The O atom (of those within 4 Å) whose 1s level changes most at an O vacancy holding one H (charge -1; with two electrons trapped on metals) in amorphous InGaZnO4 (cooled at 3 K/ps) was studied in LAK ΔSCF on r2SCAN geometries (remark: not checked against measurements; a learned potential made the glass; without the cell's charged background, about 0.2 eV higher per unit of positive charge; some sites may ionize in a larger cell; some sites include a lasting rearrangement of the glass; most sites are probably less stable than at charge +1), where its core-level O 1s binding-energy shift (relative to its element's mean in the defect-free film, mean over 19 sites) equals -0.38 eV, its core-level O 1s binding-energy shift (relative to its element's mean in the defect-free film, lowest of 19 sites) equals -1.19 eV and its core-level O 1s binding-energy shift (relative to its element's mean in the defect-free film, highest of 19 sites) equals 0.41 eV.
Within r2SCAN ΔSCF on HSE06 geometries, an O atom (bonded to 2 Al at 1.69 to 1.72 Å with an angle of 130°; 0.9 Å into the amorphous Al2O3 from the interface) in a stack of (001)Ge/Al2O3 structure (remark: atoms' shifts narrowly missed their lab check; one small model of the interface) is found to have a core-level O 1s binding-energy shift (relative to the mean line inside the amorphous Al2O3) of -1.80 eV.